Calculated properties

* Mo$_4$GaSe$_8$ (space group F-43m, No. 216), Fe-for-Ga substitution, 1 of 4 replaced: r2SCAN meta-GGA near-Fermi-level density of states (DOS, window half-width ≈ 0.4 eV) 0.454 states/eV per atom, spin polarization around the Fermi energy -15.78 %, M$_{tot}$ per cell 8.966 Bohr magnetons, largest on-site spin moment 3.642 Bohr magnetons
* Ni$_2$Ge (space group P-62m, No. 189): DFT-LDA near-Fermi-level density of states (DOS, window half-width ≈ 0.4 eV) 0.473 states/eV per atom
* Ti$_5$NbIr$_6$ (space group Immm, No. 71), neutral N interstitial, 24-atom supercell: HSE06 hybrid DFT (remark: doubtful: the average over energy may be far from the value at the Fermi level itself, and can even change the other way) near-Fermi-level density of states (DOS, window half-width ≈ 0.4 eV) 0.310 states/eV per atom
* MoPt$_3$ (space group P6$_3$/mmc, No. 194): vdW-DF-C09 near-Fermi-level density of states (DOS, window half-width ≈ 0.4 eV) 0.817 states/eV per atom
* Zr$_2$InS$_4$ (space group P2/m, No. 10), neutral Zr monovacancy (site 1 of 2), 28-atom supercell: MS1 near-Fermi-level density of states (DOS, window half-width ≈ 0.4 eV) 0.027 states/eV per atom
* HfTiV$_8$Si$_6$ (space group C2, No. 5), neutral Si monovacancy (10-fold site), 32-atom supercell: r2SCAN meta-GGA near-Fermi-level density of states (DOS, window half-width ≈ 0.4 eV) 0.778 states/eV per atom
* Ca$_3$AlO (space group Pm-3m, No. 221), Zn-for-Ca substitution, 1 of 24 replaced: DFT-LDA near-Fermi-level density of states (DOS, window half-width ≈ 0.4 eV) 0.538 states/eV per atom
* TiSn$_2$PtS$_8$ (space group P2/m, No. 10): MS-B86bl near-Fermi-level density of states (DOS, window half-width ≈ 0.4 eV) 0.164 states/eV per atom
* Au$_6$AgSn (space group P-6m2, No. 187): vdW-DF2 near-Fermi-level density of states (DOS, window half-width ≈ 0.4 eV) 0.266 states/eV per atom
* skutterudite LaPt$_4$Ge$_{12}$: rev-vdW-DF2 near-Fermi-level density of states (DOS, window half-width ≈ 0.4 eV) 0.454 states/eV per atom
* Sr$_2$Bi$_3$ (space group Pnna, No. 52): HSEsol near-Fermi-level density of states (DOS, window half-width ≈ 0.4 eV) 0.265 states/eV per atom
* Ti$_3$Cr$_3$Si$_2$ (space group R32, No. 155): MS1 near-Fermi-level density of states (DOS, window half-width ≈ 0.4 eV) 1.054 states/eV per atom